DFT results

2H-stacked MoSe₂ (P63/mmc) in which antimony substitutes for 1% of the selenium atoms (impurity density 3.2×10²⁰ cm⁻³), bulk layered crystal, periodic array of neutral dopants, at the undoped r2SCAN+rVV10 lattice, no spin-orbit coupling
functional: LAK on r2SCAN+rVV10 geometries
remark: the same calculation in HSE06 missed its lab check
calculated bandgap shift of the undoped host with the same number of holes and a uniform compensating background: 0.001 eV
optical effective mass of the undoped host with the same number of holes in a jellium background: 0.945 m₀
unscreened plasma frequency ħω_p (undoped host, same hole density, compensating jellium): 0.686 eV

AlAs (F-43m) with S on 6.25% of the As sites (1.4×10²¹ cm⁻³), periodic array of neutral dopants, at the undoped r2SCAN lattice, no spin-orbit coupling
functional: LAK on r2SCAN geometries
remark: the same calculation in HSE06 missed its lab check
calculated carrier-induced bandgap shift at matched electron density (undoped host, uniform neutralising background): -0.010 eV
optical effective mass for the same electron doping modelled by a uniform neutralising background instead of dopants: 0.461 m₀
unscreened ωp of the jellium-compensated pristine host at equal electron concentration: 2.02 eV

ZnO (space group P63mc) with 1.39% P occupancy of the Zn sites (5.9×10²⁰ P atoms per cm³), periodic array of neutral dopants, at the undoped r2SCAN lattice, site symmetry 3m, no spin-orbit coupling
functional: TASK on r2SCAN geometries
remark: the same calculation in HSE06 missed its lab check
calculated carrier-induced bandgap shift at matched electron density (undoped host, uniform neutralising background): -0.094 eV
increase in the absorption threshold energy on adding the same number of electrons to the undoped host in jellium: 1.509 eV
optical effective mass for the same electron doping modelled by a uniform neutralising background instead of dopants: 0.503 m₀
unscreened ωp of the jellium-compensated pristine host at equal electron concentration: 2.20 eV

cadmium-doped germanium (Fd-3m) with a substitutional dopant concentration of 6.8×10²⁰ cm⁻³ (1.56 at.%), periodic array of neutral dopants, at the undoped r2SCAN lattice, no spin-orbit coupling, conduction band edge taken at L
functional: TASK on r2SCAN geometries
remark: the same calculation in HSE06 missed its lab check; the band edge that is followed isn't the host's outermost in this method
calculated bandgap shift of the undoped host with the same number of holes and a uniform compensating background: 0.017 eV

R3m InGaZnO₄ with La substituted for 6.25% of the Zn atoms (7.7×10²⁰ cm⁻³), crystal with Ga and Zn in separate layers, periodic array of neutral dopants, at the undoped r2SCAN lattice, no spin-orbit coupling
functional: r2SCAN meta-GGA
remark: the same calculation in HSE06 missed its lab check
calculated carrier-induced bandgap shift at matched electron density (undoped host, uniform neutralising background): -0.001 eV
increase in the absorption threshold energy on adding the same number of electrons to the undoped host in jellium: 1.007 eV
optical effective mass for the same electron doping modelled by a uniform neutralising background instead of dopants: 0.390 m₀
unscreened ωp of the jellium-compensated pristine host at equal electron concentration: 1.65 eV

anatase TiO₂ (I41/amd) with Ta at 6.25% of the Ti positions and a dopant density of 1.8 × 10²¹ /cm³, periodic array of neutral dopants, at the undoped r2SCAN lattice, no spin-orbit coupling
functional: r2SCAN meta-GGA
remark: the same calculation in HSE06 missed its lab check
calculated carrier-induced bandgap shift at matched electron density (undoped host, uniform neutralising background): 0.085 eV
optical effective mass for the same electron doping modelled by a uniform neutralising background instead of dopants: 1.11 m₀
unscreened ωp of the jellium-compensated pristine host at equal electron concentration: 1.51 eV

diamond:B (Fd-3m host, 3.12% B occupancy of the C sites, 5.5×10²¹ dopants per cm³), periodic array of neutral dopants, at the undoped r2SCAN lattice, no spin-orbit coupling
functional: LAK on r2SCAN geometries
remark: the same calculation in HSE06 missed its lab check
calculated bandgap shift of the undoped host with the same number of holes and a uniform compensating background: 0.054 eV
optical effective mass of the undoped host with the same number of holes in a jellium background: 0.549 m₀
unscreened plasma frequency ħω_p (undoped host, same hole density, compensating jellium): 3.73 eV

Mg-doped InSb (F-43m, 4.5×10²⁰ cm⁻³, 3.12% of In sites substituted), periodic array of neutral dopants, at the undoped r2SCAN+rVV10 lattice, no spin-orbit coupling
functional: HSE06 on r2SCAN geometries
remark: this method missed its lab check
calculated bandgap shift of the undoped host with the same number of holes and a uniform compensating background: -0.012 eV
absorption-edge blueshift for the pristine host with as many holes and a uniform compensating background: 0.392 eV
optical effective mass of the undoped host with the same number of holes in a jellium background: 0.369 m₀
unscreened plasma frequency ħω_p (undoped host, same hole density, compensating jellium): 1.30 eV

cubic ZnS (F-43m) doped with I on 3.12% of the S sites (8.0×10²⁰ cm⁻³), periodic array of neutral dopants, at the undoped r2SCAN lattice, no spin-orbit coupling
functional: TASK on r2SCAN geometries
remark: the same calculation in HSE06 missed its lab check
calculated carrier-induced bandgap shift at matched electron density (undoped host, uniform neutralising background): -0.052 eV

orthorhombic Pmc2₁ MgZnO₂ with Sb at 1.3×10²¹ cm⁻³ on 6.25% of Mg sites, ordered alloy, periodic array of neutral dopants, at the undoped r2SCAN lattice, site symmetry m, no spin-orbit coupling
functional: r2SCAN meta-GGA
remark: the same calculation in HSE06 missed its lab check; another form is close in energy, and other methods may prefer it
calculated carrier-induced bandgap shift at matched electron density (undoped host, uniform neutralising background): -0.030 eV
increase in the absorption threshold energy on adding the same number of electrons to the undoped host in jellium: 1.085 eV
optical effective mass for the same electron doping modelled by a uniform neutralising background instead of dopants: 0.505 m₀
unscreened ωp of the jellium-compensated pristine host at equal electron concentration: 1.90 eV

GaAlAs2 (P-4m2) with Te on 1.56% of the As sites (3.4×10²⁰ cm⁻³), ordered alloy, periodic array of neutral dopants, at the undoped r2SCAN lattice, no spin-orbit coupling
functional: r2SCAN meta-GGA
remark: the same calculation in HSE06 missed its lab check
calculated carrier-induced bandgap shift at matched electron density (undoped host, uniform neutralising background): -0.002 eV

Y-substituted cubic SrTiO₃ (Pm-3m) ([Y] = 1.0×10²¹ cm⁻³, 6.25% of Sr sites), periodic array of neutral dopants, at the undoped r2SCAN lattice, no spin-orbit coupling
functional: HSE06 on r2SCAN geometries
remark: this method missed its lab check; forms that distort the whole host were lower
calculated carrier-induced bandgap shift at matched electron density (undoped host, uniform neutralising background): 0.056 eV
optical effective mass for the same electron doping modelled by a uniform neutralising background instead of dopants: 0.682 m₀
unscreened ωp of the jellium-compensated pristine host at equal electron concentration: 1.46 eV

P-4m2 phase of GaAlAs₂ with selenium substituted for 3.12% of its arsenic atoms (6.8×10²⁰ dopants per cm³), ordered alloy, periodic array of neutral dopants, at the undoped r2SCAN lattice, no spin-orbit coupling
functional: HSE06 on r2SCAN geometries
remark: this method missed its lab check
calculated carrier-induced bandgap shift at matched electron density (undoped host, uniform neutralising background): -0.018 eV

Be-doped AlP (F-43m, 3.8×10²⁰ cm⁻³, 1.56% of Al sites substituted), periodic array of neutral dopants, at the undoped r2SCAN lattice, no spin-orbit coupling
functional: r2SCAN meta-GGA
remark: the same calculation in HSE06 missed its lab check
calculated bandgap shift of the undoped host with the same number of holes and a uniform compensating background: 0.013 eV
optical effective mass of the undoped host with the same number of holes in a jellium background: 0.628 m₀
unscreened plasma frequency ħω_p (undoped host, same hole density, compensating jellium): 0.913 eV

AlAs (F-43m) with Se on 1.56% of the As sites (3.4×10²⁰ cm⁻³), periodic array of neutral dopants, at the undoped r2SCAN lattice, no spin-orbit coupling
functional: LAK on r2SCAN geometries
remark: the same calculation in HSE06 missed its lab check
calculated carrier-induced bandgap shift at matched electron density (undoped host, uniform neutralising background): 0.000 eV
optical effective mass for the same electron doping modelled by a uniform neutralising background instead of dopants: 0.404 m₀
unscreened ωp of the jellium-compensated pristine host at equal electron concentration: 1.08 eV

2H-stacked MoTe₂ (P63/mmc) in which iodine substitutes for 1% of the tellurium atoms (impurity density 2.6×10²⁰ cm⁻³), bulk layered crystal, periodic array of neutral dopants, at the undoped r2SCAN+rVV10 lattice, no spin-orbit coupling
functional: r2SCAN on r2SCAN+rVV10 geometries
remark: the same calculation in HSE06 missed its lab check
calculated carrier-induced bandgap shift at matched electron density (undoped host, uniform neutralising background): -0.001 eV